First-principles data

compound & case & functional & remark & result \\
\hline
aqueous half-reaction [RuF3(OH)(H2O)2] + H⁺ + e⁻ ⇌ [RuF3(H2O)3] & - & ωB97M-V/SMD//B3LYP-D4 with 12 explicit outer waters & the method's mean absolute error on like measurements is 0.19 V & standard reduction potential vs SHE 1.26 V \\
slab model of the antipolar orthorhombic Pbca HfO$_{2}$ (010) surface (free-standing, 8 cation layers) & indices defined for lattice constants 10.0, 5.2, 5.0 Å, nothing adsorbed & r2SCAN+rVV10 & this method missed its lab check & change from the bulk in the spacing between cation layers 1 and 2 (counted from the surface, mean of both faces) -4.2 %; change from the bulk in the spacing between cation layers 2 and 3 (counted from the surface, mean of both faces) 0.6 %; change from the bulk in the spacing between cation layers 3 and 4 (counted from the surface, mean of both faces) 0.2 %; change from the bulk in the spacing between cation layers 4 and 5 (counted from the surface, mean of both faces) 0.0 % \\
(100) surface of Si$_{0.5}$Ge$_{0.5}$ in the 2×1 reconstruction with one H at each end of every dimer & etch step (*Ge)2(*SiH)GeH + O(g) → (*Ge)2(*SiH)Ge• + OH(g) (O• taking H), A$_{cell}$ = 1.22 nm² & RPBE//r2SCAN+rVV10 & not checked against measurements; one random arrangement of the alloy; other bonds change too & reaction energy (from the separated reactants to the separated products) -1.61 eV \\
indium gallium oxide (amorphous, 1 In per 2 Ga) & In atom (neighbours O at 2.03, 2.06, 2.10 and 2.16 Å; nearest metal Ga at 3.19 Å; 4.99 Å from the defect) at an O vacancy (charge +1; the missing O was bonded to 1 In and 2 Ga; nearest metals In at 1.9 Å, Ga at 1.9 Å, Ga at 2.3 Å, Ga at 3.1 Å and Ga at 3.7 Å) & HSE06 on r2SCAN geometries & not checked against measurements; a learned potential made the glass; this method's Ga and In couplings were 30 to 70% too small in two measured radicals; the isotropic part lacks core polarization; this form is never the stable one in HSE06 & isotropic ¹¹⁵In hyperfine coupling 102 MHz; principal ¹¹⁵In hyperfine value (smallest in size) 98.0 MHz; principal ¹¹⁵In hyperfine value (middle in size) 98.0 MHz; principal ¹¹⁵In hyperfine value (largest in size) 111 MHz \\